Simulation summary

We ran HSE06 on NaAgPtH₆ (space group P312, No. 149) and found that its lowest zone-center optical phonon frequency (negative if imaginary) is 33.79 cm-1.
When In₇AlSb₈ (space group F4̄3m, No. 216) is calculated with HSE06, the cell volume per atom is 34.3 Å³ per atom.
We ran PET-MAD-S 1.6 (machine-learned potential) on Cd2SnGeP4 (space group I-4) and found that its B0 is 66 GPa.
When Fr₂Tl₂IBr₃ (space group Pm, No. 6) is calculated with HSE06, the enthalpy of formation is -1.37 eV per atom.
We ran PET-OMat-S (machine-learned potential) on Cd₂ZnSe₃ (space group Imm2, No. 44) (remark: without LO-TO splitting) and found that its highest-frequency Γ mode without LO–TO splitting is 197 cm-1.
When MgSe (space group P42/mnm) is calculated with HSE06 (remark: without LO-TO splitting), the highest-frequency Γ mode without LO–TO splitting is 315 cm-1.
When hafnium(IV) selenide (space group R3̄m, No. 166) is calculated with rVV10 (remark: without LO-TO splitting), the highest-frequency Γ mode without LO–TO splitting is 205 cm-1.
When silicon(IV) sulfide (space group Cc, No. 9) is calculated with PET-OMAD-S (machine-learned potential), the B0 is 26 GPa.
We ran PBEsol on ThOsH₆ (space group R3̄m, No. 166) and found that its enthalpy of formation is -0.45 eV per atom.
We ran PBEsol on Ru3IrGa4 (space group Im-3m) and found that its electronic DOS in a window of about ±0.4 eV centered on the Fermi energy is 0.687 states/eV per atom, its G_VRH is 101.1 GPa, its aggregate Young's modulus Y (VRH) is 265.0 GPa, its maximum phonon frequency at Γ (simulation cell) is 262.6 cm-1, its Poisson's ratio (Voigt–Reuss–Hill average) is 0.310 and its longitudinal wave velocity of the polycrystalline aggregate is 5.547 km/s.
We ran HISS on Ni3Ag2Bi (space group P-6m2) and found that its cell volume per atom is 16.7 Å³ per atom.
When Ti₂Zn₂InGa (space group P6̄m2, No. 187) is calculated with SCAN, the electronic DOS in a window of about ±0.2 eV centered on the Fermi energy is 0.296 states/eV per atom.
When Cs₂PbCl₅Br (space group I4mm, No. 107) is calculated with PET-OMat-S+D3(BJ) (machine-learned potential), the B0 is 11 GPa.
When RbScS₂ (space group P6₃/mmc, No. 194) is calculated with r2SCANh, the calculated lowest direct band-gap energy E_dir is 3.654 eV.
When SrCd₂TeO₆ (space group R3̄, No. 148) is calculated with optPBE-vdW, the lowest zone-center optical phonon frequency (negative if imaginary) is 68.72 cm-1.
We ran PBEsol on LuIn₃GaN₅ (space group R3m, No. 160) (remark: doubtful: the gap is so narrow that the bands may be inverted) and found that its directionally averaged hole effective mass (harmonic mean) is 0.478 m₀.
We ran SevenNet-0 (machine-learned potential) on Pt₅Au (space group P4/mmm, No. 123) (remark: without LO-TO splitting) and found that its highest-frequency Γ mode without LO–TO splitting is 128 cm-1.
When MgZr₃N (space group Pmmm, No. 47) (-1.2% [100] uniaxial strain) is calculated with LDA, the electronic DOS in a window of about ±0.2 eV centered on the Fermi energy is 0.628 states/eV per atom.
When Ge₂NiCl₆ (space group P3̄, No. 147) is calculated with rVV10, the directionally averaged hole effective mass (harmonic mean) is 1.707 m₀, the G_VRH is 9.35 GPa, the aggregate Young's modulus Y (VRH) is 24.30 GPa, the C11 is 57.29 GPa, the C12 is 21.81 GPa and the C13 is 8.71 GPa.
When TiNb2RuN2 (space group Imm2) is calculated with PBEsol, the resistivity ρ at 300 K is 63.8 micro-ohm cm.
When Hg₄SeTe₃ (space group P3m1, No. 156) is calculated with vdW-DF2, the cell volume per atom is 39.4 Å³ per atom.
We ran HSE06 on InNi2Ga (space group P4/mmm) and found that its enthalpy of formation is -0.32 eV per atom.
We ran r2SCAN+D3(BJ) on Si₂STe₂Se (space group Cm, No. 8) and found that its enthalpy of formation is -0.33 eV per atom.
We ran HSE06 on Ag2ZnSnS4 (space group I-42m) (+0.5% biaxial strain in the (001) plane) and found that its lowest zone-center optical phonon frequency (negative if imaginary) is 49.87 cm-1.